| Formula | Case | Method | Remark | ²⁷Al C_Q [MHz] | Site spin magnetisation (Voronoi-cell integration) [electrons] |
|---|---|---|---|---|---|
| alpha-aluminum(III) oxide | C_i defect, charge +3, spin 1/2, about C1 symmetry, nucleus: Al with 6 O at 1.83 to 2.05 Å, 2.36 Å from the atom with the most spin | r²SCAN on HSE06 geometries | a lower, rearranged state exists | 4.52 | 0.003 |